Calculated properties

Within r2SCAN, epsilon-ZnO₂H₂ is found to have a stiffness matrix element C44 of 16.5 GPa, a stiffness matrix element C55 of 26.3 GPa and a stiffness matrix element C66 of 14.6 GPa.